DFT results

Calculations on ZrRh6Ge3P in P-6m2 with r2SCAN yield a formation energy per atom of -0.74 eV atom⁻¹.